Q: What does HSEsol give for VSn3Se8 (P2/m)?
A: The highest spin magnetic moment among all atomic sites is 1.883 μB.

Task: estimate the MS1 result for AlRuSr2O6 (Fm-3m, No. 225) (+1.5% biaxial strain in the (001) plane, other dimensions held) (remark: not the ground state; doubtful: the cell isn't fully relaxed).
Answer: highest spin magnetic moment among all atomic sites 1.941 μB, energy difference ΔE with respect to the unstrained lattice 6.310 meV per atom and mean in-plane stress σ_∥ (positive = tensile) 5.928 GPa

Q: What does N12 give for PRhF6 (R-3, No. 148)?
A: The highest spin magnetic moment among all atomic sites is 1.800 μB.

Task: estimate the HISS result for PtNO2F6 (Cmmm, No. 65) (at 1 GPa).
Answer: highest spin magnetic moment among all atomic sites 0.554 μB

Q: What does r2SCAN+rVV10 give for Fe2LiIO6 (R3, No. 146)?
A: The highest spin magnetic moment among all atomic sites is 3.900 μB.

Q: What does revPBE0 give for HfVI6 (P-31m) (remark: not the ground state)?
A: The highest spin magnetic moment among all atomic sites is 2.606 μB.

Q: What does vdW-DF-C09 give for Ag2FeSiS4 (Fmm2)?
A: The highest spin magnetic moment among all atomic sites is 3.084 μB.

Task: estimate the r²SCAN result for Pd3V (Pm-3m, No. 221) (+2.4% biaxial strain in the (111) plane) (remark: not the ground state).
Answer: highest spin magnetic moment among all atomic sites 1.887 μB, energy difference ΔE with respect to the unstrained lattice 17.33 meV per atom and mean in-plane stress σ_∥ (positive = tensile) 7.226 GPa

Task: estimate the PBEsol result for Mn2Mg2S3Te (Pm, No. 6).
Answer: highest spin magnetic moment among all atomic sites 3.691 μB

Q: What does r2SCAN+rVV10 give for MoSbF6 (R-3, No. 148)?
A: The highest spin magnetic moment among all atomic sites is 1.985 μB.

Q: What does PBEsol+D3(BJ) give for CuC4N2H4Cl2 (C2/m, No. 12) (at 1.5 GPa)?
A: The highest spin magnetic moment among all atomic sites is 0.523 μB.

Q: What does r2SCAN+rVV10 give for NiSr3O4 (R-3c, No. 167)?
A: The highest spin magnetic moment among all atomic sites is 1.371 μB.